Task: estimate the HSE12s result for Li₄HfS₄ (I4̄2m).
Answer: lowest q = 0 optical phonon frequency ν_opt (minus sign if imaginary) 120.9 1/cm

Task: estimate the PET-OMAD-S (machine-learned potential) result for Ti₂NbN₃ (I4/mmm).
Answer: lowest q = 0 optical phonon frequency ν_opt (minus sign if imaginary) -113.6 1/cm

Q: What does HSE06 give for ScPd2Zn2 (P-3m1)?
A: The lowest q = 0 optical phonon frequency ν_opt (minus sign if imaginary) is 92.72 1/cm.

Q: What does HSE06 give for MgYCo₄ (F4̄3m)?
A: The lowest q = 0 optical phonon frequency ν_opt (minus sign if imaginary) is 131.0 1/cm.

Task: estimate the rVV10 result for InSbSe₃ (Cmc2₁).
Answer: lowest q = 0 optical phonon frequency ν_opt (minus sign if imaginary) 27.07 1/cm

Q: What does LDA give for AlNbPt₂ (P4/mmm)?
A: The lowest q = 0 optical phonon frequency ν_opt (minus sign if imaginary) is 87.88 1/cm.

Q: What does r2SCAN give for niobium gallium carbide MAX phase (biaxial ε_∥ = +2.4%, (101̄0) plane)?
A: The lowest q = 0 optical phonon frequency ν_opt (minus sign if imaginary) is 75.79 1/cm.

Task: estimate the PBEsol result for Ag₄Al₃ (Immm) (biaxial ε_∥ = -1%, (001) plane).
Answer: lowest q = 0 optical phonon frequency ν_opt (minus sign if imaginary) 59.11 1/cm

Q: What does SevenNet-l3i5 (machine-learned potential) give for HfMoCo₄ (F4̄3m)?
A: The lowest q = 0 optical phonon frequency ν_opt (minus sign if imaginary) is 71.38 1/cm.

Q: What does r2SCAN give for Mg3PBr3 (Pm)?
A: The lowest q = 0 optical phonon frequency ν_opt (minus sign if imaginary) is 40.24 1/cm, the average ε_∞ is 3.473 and the polarization-averaged long-wavelength refractive index is 1.864.

Q: What does r2SCAN give for Na5BrI4 (I4/mmm)?
A: The lowest q = 0 optical phonon frequency ν_opt (minus sign if imaginary) is 27.81 1/cm, the average ε_∞ is 3.072, the polarization-averaged long-wavelength refractive index is 1.753 and the optical birefringence (extraordinary minus ordinary) is -0.005.

Task: estimate the r2SCAN result for SrMgSSe (R3m).
Answer: lowest q = 0 optical phonon frequency ν_opt (minus sign if imaginary) 117.5 1/cm, average lattice thermal conductivity at 300 K 2.472 W m⁻¹ K⁻¹, lattice thermal conductivity perpendicular to the c axis at 300 K 2.309 W m⁻¹ K⁻¹, lattice contribution to the c-axis thermal conductivity at 300 K 2.798 W m⁻¹ K⁻¹ and lattice thermal conductivity (κ_xx + κ_yy + κ_zz)/3 at 300 K with one isotope per element 2.496 W m⁻¹ K⁻¹

Task: estimate the SevenNet-l3i5 (machine-learned potential) result for CoBi₂O₆ (P3̄1m) (uniaxially strained by +2.4% along [0001]).
Answer: lowest q = 0 optical phonon frequency ν_opt (minus sign if imaginary) 42.21 1/cm

Task: estimate the r2SCAN result for Mn₂CoZn (P4mm) (at 2.5 GPa).
Answer: lowest q = 0 optical phonon frequency ν_opt (minus sign if imaginary) 175.1 1/cm

Q: What does PBEsol give for SrPbSn₂O₆ (R3) (uniaxially strained by +1.6% along [0001])?
A: The lowest q = 0 optical phonon frequency ν_opt (minus sign if imaginary) is 87.90 1/cm, the average ε_∞ is 4.732, the polarization-averaged long-wavelength refractive index is 2.175 and the optical birefringence (extraordinary minus ordinary) is -0.016.

Task: estimate the r2SCAN result for RbMgRhCl₆ (P312).
Answer: lowest q = 0 optical phonon frequency ν_opt (minus sign if imaginary) 57.39 1/cm, average ε_∞ 2.931, polarization-averaged long-wavelength refractive index 1.712 and optical birefringence (extraordinary minus ordinary) -0.172

Task: estimate the r2SCAN result for Al₃GaSb₂Bi₂ (Fmm2) (uniaxially strained by -3% along [010]).
Answer: lowest q = 0 optical phonon frequency ν_opt (minus sign if imaginary) 52.82 1/cm

Task: estimate the GFN1-xTB (tight binding) result for InGa3N4 (R3m).
Answer: lowest q = 0 optical phonon frequency ν_opt (minus sign if imaginary) 59.17 1/cm

Task: estimate the PBEsol result for HfTi₂Au₂NiAl₃ (Amm2).
Answer: lowest q = 0 optical phonon frequency ν_opt (minus sign if imaginary) 81.48 1/cm

Q: What does PBEsol give for Hf₂NiGa (P4/mmm)?
A: The lowest q = 0 optical phonon frequency ν_opt (minus sign if imaginary) is 80.99 1/cm, the 300 K lattice-scattering resistivity in the basal plane is 50.65 uOhm cm, the phonon-limited resistivity along the c axis at 300 K is 38.67 uOhm cm, the electron-phonon mass enhancement parameter λ is 0.764 and the electron MFP at 300 K is 2.778 nm.

Q: What does HISS give for Ti3C2Ta (P63/mmc)?
A: The lowest q = 0 optical phonon frequency ν_opt (minus sign if imaginary) is 23.90 1/cm.

Task: estimate the PBEsol result for Ta₂Co₃Cu (R3̄m) (under +4.5% shear between [0001] and [11̄00]).
Answer: lowest q = 0 optical phonon frequency ν_opt (minus sign if imaginary) -86.22 1/cm

Q: What does r2SCAN give for palmierite-type strontium orthovanadate (biaxial ε_∥ = -1.5%, (101̄0) plane)?
A: The lowest q = 0 optical phonon frequency ν_opt (minus sign if imaginary) is -70.17 1/cm, the average ε_∞ is 3.617 and the polarization-averaged long-wavelength refractive index is 1.902.

Task: estimate the r2SCAN result for Ta₂MoAu (Fm3̄m).
Answer: lowest q = 0 optical phonon frequency ν_opt (minus sign if imaginary) 116.3 1/cm